1. gaseous GeH3(NCO), name: (isocyanato)germane: G0W0@ωB97X-D3(BJ)//ωB97X-D3(BJ) (remark: not checked against measurements) negative of the energy of occupied level 6 relative to vacuum, counted from the highest, degenerate levels grouped 20.4 eV, negative of the energy of occupied level 7 relative to vacuum, counted from the highest, degenerate levels grouped 28.8 eV, negative of the energy of occupied level 8 relative to vacuum, counted from the highest, degenerate levels grouped 33.7 eV